DFT results

According to r²SCAN+rVV10, AuO in C2/m, no. 12 (spin polarisation off) has a formation energy from the elements of -0.1 eV per atom. At the r2SCAN level, Mn17Co10SnSi8 in I4/mmm, no. 139 shows a shear modulus of elasticity of 98 GPa and an E of 243 GPa. According to r2SCAN, the (114) surface plane of MnCoGe4 in I4/m, no. 87 has a surface formation energy of 0.8 J/m2. According to r2SCAN, Ba3B12O2 in I4/mmm, no. 139 has a V/N of 12 A^3/atom. At the r²SCAN+U level, sodium cuprate(III) in R-3m, no. 166 shows a total magnetic moment per atom of 0.0 μB per atom. According to r2SCAN, Ca3Ag4Si3 in P21/c has a D_calc of 4.89 g/cc, an energy relative to competing phases of 33 meV per atom, a cohesive energy (E_coh) of 3.54 eV per atom and a DOS(EF) of 0.32 per eV per atom. At the r2SCAN level, MgRu in C2 shows a formation energy from the elements of -0.1 eV per atom. At the r2SCAN level, MnIr in I41/amd shows a D_calc of 14.91 g/cc, a cohesive energy (E_coh) of 5.55 eV per atom and a DOS(EF) of 0.492 per eV per atom. At the r2SCAN level, Na3Os2Sb5 in Pc, no. 7 (spin polarisation off) shows a V/N of 24 A^3/atom. At the HSE06 level, SnPO3Cl3 in P-1, no. 2 shows a calculated electronic band gap of 5.0 eV. At the HSE06 level, ordered Cs1.5Li0.5Sr3Si8 in I-42d, no. 122 shows a calculated electronic band gap of 1.8 eV. At the r2SCAN level, TaFeAl2 in Cm, no. 8 shows a V/N of 14 A^3/atom. According to r2SCAN, LaMn3AlN4 in P4/mmm, no. 123 has a total magnetic moment per atom of 0.0 μB per atom. At the r2SCAN level, the (010) surface plane of BeInAl2SiN5 in Cc, no. 9 shows an ionization energy of 5.3 eV. At the r2SCAN level, FrRbRaSrBi2 in Pmc21, no. 26 shows a formation energy from the elements of -0.8 eV per atom. At the r2SCAN level, Co2PdPtGe2 in P4mm shows a maximum atomic magnetic moment μ_max of 1.20 Bohr magnetons, a magnetization of 0.00 T, an absolute DOS spin polarization at EF of 0.00 % and a lowest energy among non-FM spin configurations, referenced to FM of -15 meV per magnetic atom. According to r2SCAN, Ho2Cu2O5 in Pna21 has a maximal altermagnetic spin-splitting energy of 0.04 eV, an average altermagnetic (AM) splitting of opposite-spin bands of 0.004 eV and an altermagnetic (AM) stabilisation energy ΔE = min(E_non-AM) − min(EAM) of 0.4 meV per magnetic atom. According to r2SCAN, Ti5CrB9 in Cmcm, no. 63 has a maximum atomic magnetic moment μ_max of 0.72 Bohr magnetons, a magnetization of 0.00 T, an absolute DOS spin polarization at EF of 0.00 % and a lowest energy among non-FM spin configurations, referenced to FM of -8 meV per magnetic atom. At the r²SCAN+rVV10 level, Al(NO3)2F in R-3, no. 148 shows a formation energy from the elements of -1.2 eV per atom. According to r2SCAN, SrNi2C2 in C2, no. 5 has a V/N of 14 A^3/atom. At the r2SCAN level, Ba6Si in P21/c, no. 14 shows a maximum atomic magnetic moment μ_max of 0.11 Bohr magnetons, a magnetization of 0.01 T and an absolute DOS spin polarization at EF of 48 %. At the PBEsol level, the (100) surface plane of V6InSn in Pm-3, no. 200 shows a surface formation energy of 2.1 J/m2. According to r²SCAN+rVV10, SnW2Se6 in P-1 has a V/N of 26 A^3/atom. At the r²SCAN+rVV10 level, In2CrTe6 in P21/c, no. 14 shows a total magnetic moment per atom of 0.0 μB per atom. At the r2SCAN level, ZrNb5C6 in C2/m, no. 12 shows a D_calc of 7.55 g/cc, an energy relative to competing phases of 9 meV per atom, a cohesive energy (E_coh) of 7.66 eV per atom and a DOS(EF) of 0.34 per eV per atom. At the r²SCAN+U+rVV10 level, Cs2CuFeCl6 in I4/mmm, no. 139 shows a V/N of 25 A^3/atom. According to r2SCAN, KSr3AlTiRu2O12 in Fd-3m, no. 227 has a bulk modulus K of 184 GPa. At the r2SCAN level, Ag2ScRuO5 in P21/c, no. 14 shows a D_calc of 6.28 g/cc, an energy relative to competing phases of 46 meV per atom and a cohesive energy (E_coh) of 4.87 eV per atom. At the r²SCAN+U level, NiCoO2 in R-3m, no. 166 shows a maximum atomic magnetic moment μ_max of 2.59 Bohr magnetons, a magnetization of 0.31 T and a lowest energy among non-FM spin configurations, referenced to FM of -86.3 meV per magnetic atom. At the r2SCAN level, Mn5GeB2 in I4/mcm, no. 140 shows a bulk modulus K of 127 GPa. According to r2SCAN, Ca5GeP2 in P212121, no. 19 has a total magnetic moment per atom of 0.0 μB per atom. According to r2SCAN, NdRu2O5 in Pnma, no. 62 (spin polarisation off) has a formation energy from the elements of -1.9 eV per atom.